Computed values

## reaction Ru(chd)(CO)3* → Ru(cyclo[CH2CHCHCHCHCH])(CO)3* + H* on Ru(10-15) precovered with 1.2 chd per nm², 1.69 nm² cell, chd: 1,3-cyclohexadiene
harmonic transition-state theory on optB88-vdW//rev-vdW-DF2 results
remark: the same calculation in rev-vdW-DF2 missed its lab check on clean surfaces' barriers; no saddle, as the path falls straight to the products; may be too fast, as any rise to the separated fragments isn't counted
decadic logarithm of the reactive sticking coefficient at 300 °C in the absence of blocking by the layer: 0.0

## reaction H2O2* → 2 OH* on Ir(111) precovered with 1.9 hfac per nm², 1.61 nm² cell, hfac: hexafluoroacetylacetonate
harmonic transition-state theory on optB88-vdW//rev-vdW-DF2 results
remark: the same calculation in rev-vdW-DF2 missed its lab check on clean surfaces' barriers; the saddle has no imaginary mode on a rigid slab; any barrier to entering the layer is left out; the saddle is mainly another motion than the bond's breaking
decadic logarithm of the reactive sticking coefficient at 300 °C in the absence of blocking by the layer: 0.0

## loss of one F atom from adsorbed MoF5 to the Mo(110) surface, leaving MoF4* and F*, at a CH3 precoverage of 7.1 per nm², A = 1.12 nm²
harmonic transition-state theory on r²SCAN+rVV10//rev-vdW-DF2 results
remark: the same calculation in rev-vdW-DF2 missed its lab check on clean surfaces' barriers; the barrier may be too high, as the path starts above the reactants' lowest state; may be too fast, as any rise to the separated fragments isn't counted
decadic logarithm of the reactive sticking coefficient at 300 °C in the absence of blocking by the layer: 0.0

## the reaction Rh(CH2CHCH2)3* → Rh(CH2CHCH2)2* + CH2CHCH2* on Rh(111) precovered with 3.8 I per nm², 1.57 nm² cell
harmonic transition-state theory on optB88-vdW//rev-vdW-DF2 results
remark: the same calculation in rev-vdW-DF2 missed its lab check on clean surfaces' barriers; any barrier to entering the layer is left out; only an estimate, as no saddle converged
decadic logarithm of the reactive sticking coefficient at 300 °C in the absence of blocking by the layer: 0.0